Simulation summary

AlGaMgO4 (P4122, #91) by DFT (r2SCAN) -> density 4.55 g/cm³, energy above competing phases -16 meV/atom, cohesive energy 5.63 eV/atom
ZrHf7Mg16O32 (C2/m, #12) by DFT (r2SCAN) -> density 5.21 g/cm³, energy above competing phases 90 meV/atom, cohesive energy 6.24 eV/atom
Bi5Sc6Te (C2/m, #12) by r²SCAN+rVV10 -> density 7.53 g/cm³, energy above competing phases 5 meV/atom, cohesive energy 4.32 eV/atom, states at Fermi level 0.26 per eV per atom
In2TeSe4 (C2/m, #12) by r²SCAN+rVV10 -> density 5.57 g/cm³, energy above competing phases 16 meV/atom, cohesive energy 3.13 eV/atom